First-principles data

Q: What does PET-OMAD-S (machine-learned potential) give for the neutral Sn vacancy (V(Sn)) (next to 6 S) in a sheet of TaSn3S6Se2 (36-atom cell, from the pure elements)?
A: The energy of formation is 3.20 eV.

Experimentally, undoped Zn2TiO4 (cubic inverse spinel, Fd-3m) has an optical gap of 3.44 eV (direct Tauc plot, phase assigned within multiphase powder, diffuse reflectance Tauc plot).
Q: What does DFT (PBEsol) give for a neutral Zn vacancy (4-fold site) in Zn2TiO4 [Imma] (28-atom cell) (remark: doubtful: the moment doesn't fit the electron count, so bands are partly filled on this k-mesh)?
A: The calculated largest gap near EF is 1.888 eV and the calculated highest occupied to lowest unoccupied eigenvalue gap is 0.000 eV.

Q: What does BEEF-vdW give for Ca4CuAg3Co2O4S4 [C222, No. 21]?
A: The spin polarisation in the vicinity of the Fermi level is -75.80 %.

Q: What does r2SCAN meta-GGA give for Hf2AsP [P63/mmc]?
A: The a-axis length is 3.716 Å and the c-axis lattice parameter is 12.52 Å.

Q: What does HSE06 hybrid DFT give for Ac4Ag4O4SeS3 [I4mm, No. 107]?
A: The calculated bandgap is 2.16 eV.

Task: estimate the HSE06 hybrid DFT result for Hg2V2O7 [C2/m, No. 12].
Answer: calculated bandgap 3.02 eV

Q: What does HISS give for ordered Hg0.5Zn0.5Se [Cm, No. 8]?
A: The calculated bandgap is 1.21 eV.

Q: What does SOGGA give for the (10-10) surface plane of Sc4Rh2AuCu [R-3m, No. 166] (6.6 Å film)?
A: The N(E) within ~0.2 eV of EF is 0.753 states/eV per atom.